First-principles data

According to PET-MAD-S 1.6 (machine-learned potential), MgRu2V (space group Fm-3m) (external pressure of 10 GPa) has a lowest Γ-point phonon frequency excluding acoustic modes (imaginary reported as negative) of 215.2 cm⁻¹.